(100) Hf<sub>4</sub>PdCu surface (space group Cmmm)
functional: GGA-PBEsol
work function: 3.93 eV